Computed values

| Compound | Case | Theory | Remark | Result |
|---|---|---|---|---|
| interstitial Cl in amorphous In-Ga-Zn oxide (In:Ga:Zn = 3:1:1) | mean over sites | HSE06 (relaxed in HSE06) | a learned potential made the glass; not checked against measurements; a lower hop is often missed; one hop doesn't show how mobile it is | lowest single-hop barrier (charge -1, Cl moves to another place) 1.02 eV |
| interstitial F in amorphous In-Ga-O with an In/Ga atomic ratio of 3/1 | mean over 4 sites with 2 In around the defect's anion | HSE06 | a learned potential made the glass; not checked against measurements; a lower hop is often missed; one hop doesn't show how mobile it is | lowest single-hop barrier (charge -1, F moves to another place) 1.15 eV |
| one F atom replacing one O atom in amorphous Ga-Zn oxide (Ga:Zn atomic ratio 1:1) | mean over 4 sites with 1 Ga + 2 Zn around the defect's anion | HSE06 | a learned potential made the glass; not checked against measurements; a lower hop is often missed; one hop doesn't show how mobile it is | lowest single-hop barrier (charge +1, F moves to another place) 1.64 eV |
| interstitial O in amorphous In-Ga-O with an In/Ga atomic ratio of 1/1 | mean over sites | HSE06 (relaxed in HSE06) | a learned potential made the glass; not checked against measurements; it may sooner change its charge at some sites; a lower hop is often missed | lowest single-hop barrier (charge -2, the spare oxide ion moves on) 0.87 eV |
| an O vacancy in amorphous In-Ga oxide (In:Ga = 2:1) | mean over 8 sites with 2 In + 1 Ga around the O site | HSE06 | a learned potential made the glass; not checked against measurements | lowest single-hop barrier (charge +2, the vacancy moves) 0.53 eV |
| amorphous indium gallium zinc oxide (In:Ga:Zn = 4:2:3 in atomic ratio) with interstitial oxygen | mean over sites | HSE06 | a learned potential made the glass; not checked against measurements; it may sooner change its charge at most sites; a lower hop is often missed | lowest single-hop barrier (charge 0, the O-O bond passes to another pair of O) 1.37 eV |
| F on O's site in amorphous InGaZnO4 (cooled at 270 K/ps) | mean over sites | DD-PBE0 | a learned potential made the glass; not checked against measurements; a lower hop is often missed; one hop doesn't show how mobile it is | lowest single-hop barrier (charge +1, F moves to another place) 1.33 eV |
| amorphous indium gallium zinc oxide (In:Ga:Zn = 1:3:6 in atomic ratio) with interstitial fluorine | mean over sites | HSE06 | a learned potential made the glass; not checked against measurements; a lower hop is often missed; one hop doesn't show how mobile it is | lowest single-hop barrier (charge -1, F moves to another place) 0.83 eV |
| O vacancy in amorphous In–Ga–O with a cation ratio In:Ga of 1:2 | mean over 4 sites with 3 Ga around the O site | HSE06 | a learned potential made the glass; not checked against measurements | lowest single-hop barrier (charge +2, the vacancy moves) 0.67 eV |
| one F atom replacing one O atom in amorphous In-Zn oxide (In:Zn atomic ratio 1:1) | mean over sites | HSE06 | a learned potential made the glass; not checked against measurements; a lower hop is often missed; one hop doesn't show how mobile it is; the sites that gave a value needn't be typical | lowest single-hop barrier (charge +1, F moves to another place) 1.75 eV |
| interstitial F in amorphous In-Ga-Zn oxide (In:Ga:Zn = 2:1:3) | mean over sites | r²SCAN | a learned potential made the glass; not checked against measurements; a lower hop is often missed; one hop doesn't show how mobile it is | lowest single-hop barrier (charge -1, F moves to another place) 0.92 eV |
| amorphous indium gallium zinc oxide (In:Ga:Zn = 10:1:1 in atomic ratio) with interstitial oxygen | mean over sites | HSE06 (relaxed in HSE06) | a learned potential made the glass; not checked against measurements; it may sooner change its charge at most sites; a lower hop is often missed | lowest single-hop barrier (charge 0, the O-O bond passes to another pair of O) 1.47 eV |